Simulation summary

Calculations on BiO<sub>5</sub>TeY in Cm with r2SCANh yield a net moment of 0.0 μB per atom.
Calculations on grattarolaite (Fe<sub>3</sub>O<sub>7</sub>P) (element: Fe) with PBEsol+U+V (U and V by linear response) yield a largest moment of an atom by PBEsol+U+V of 3.76 μB.